DFT results

crystal	symmetry	case	method	remark	result
Ga2Al2NP3	R3m, #160	neutral antisite Al on the P sublattice (next to 3 Al and 1 Ga), 32-atom supercell	HSE06 hybrid DFT	doubtful	cell spin magnetic moment 0.250 Bohr magnetons; largest local spin magnetic moment μ_spin 0.027 Bohr magnetons
AgCu2PS4	Pmn2_1, #31	Br substitutional on S (site 1 of 3), 1/16 substitution	r2SCAN+D3(BJ)-ATM	-	cell spin magnetic moment 1 Bohr magnetons; largest local spin magnetic moment μ_spin 0.191 Bohr magnetons
LiTl2TiCl6	R-3, #148	Pb substitutional on Tl, 1/8 substitution	r2SCAN meta-GGA	-	cell spin magnetic moment 5 Bohr magnetons
HfSHBr	-	Ta substitutional on Hf in a sheet, 1/9 substitution	DFT-LDA	-	cell spin magnetic moment 1 Bohr magnetons; largest local spin magnetic moment μ_spin 0.464 Bohr magnetons
K2CaMgAs2	P-4m2, #115	Si substitutional on As, 1/8 substitution	r2SCAN+rVV10	-	cell spin magnetic moment 1 Bohr magnetons; largest local spin magnetic moment μ_spin 0.450 Bohr magnetons
In3GaTeSe3	Pmn2_1, #31	neutral antisite Se on the Ga sublattice, 32-atom supercell	DFT-LDA	-	cell spin magnetic moment 1 Bohr magnetons; largest local spin magnetic moment μ_spin 0.583 Bohr magnetons
Cs2AuMnBr6	I4/mmm, #139	neutral Cs self-interstitial, 30-atom supercell	DFT-LDA	-	cell spin magnetic moment 13 Bohr magnetons; largest local spin magnetic moment μ_spin 4.020 Bohr magnetons
RbCl2	I4/mmm	Se substituting for Cl (6-fold site), 1 in 20	DFT (PBEsol)	-	cell spin magnetic moment 1 Bohr magnetons; largest local spin magnetic moment μ_spin 0.394 Bohr magnetons
HfSiO4	I41/amd	Cu substituting for Hf, 1 in 8	SOGGA	doubtful: the cell isn't fully relaxed	cell spin magnetic moment 2.763 Bohr magnetons; largest local spin magnetic moment μ_spin 0.878 Bohr magnetons
BaSr2ZnF8	P2/m, #10	neutral vacancy on the Sr sublattice, 36-atom supercell	r2SCAN+rVV10	-	cell spin magnetic moment 2 Bohr magnetons; largest local spin magnetic moment μ_spin 0.174 Bohr magnetons
akimotoite (MgSiO3)	R-3, #148	Fe substitutional on Si, 25% Fe doping	r2SCAN meta-GGA	doubtful: the run may have ended in a false, metastable or unconverged electronic or spin state	cell spin magnetic moment 4 Bohr magnetons; largest local spin magnetic moment μ_spin 3.363 Bohr magnetons
Cs2MnCl4	C2/m	neutral O interstitial, 28-atom cell	DFT-LDA	-	cell spin magnetic moment 0.000 Bohr magnetons; largest local spin magnetic moment μ_spin 4.654 Bohr magnetons